Calculated properties

MnN [P-62m] | HSE06 | DOS within ~0.2 eV of E_F: 0.253 states/eV per atom | spin polarisation in the vicinity of the Fermi level: 74.06 % | largest atomic spin magnetic moment: 4.085 μB [experimental value: MnN (θ, tetragonally distorted rocksalt, I4/mmm): ordered moment = 3.3 μB (for Mn, 298 K, neutron powder diffraction)]
Y2Ni2Te [P-6m2] | optPBE-vdW | DOS within ~0.2 eV of E_F: 1.178 states/eV per atom | ħω_p (directional average): 2.832 eV | unscreened plasma energy in the basal plane: 3.079 eV | Drude plasma energy ħω_p along the c axis: 2.259 eV | mean ρ_0 × λ over crystal directions: 16.58 10⁻¹⁶ Ω m² | ρλ figure of merit for basal-plane transport: 14.16 10⁻¹⁶ Ω m²
body-centered cubic V, uniaxially strained by +1.5% along [111] | PBEsol (remark: doubtful: the average over energy may be far from the value at the Fermi level itself, and can even change the other way) | DOS within ~0.2 eV of E_F: 1.744 states/eV per atom
AuGa2Sc3 [P4/mmm] | rVV10 | DOS within ~0.2 eV of E_F: 0.803 states/eV per atom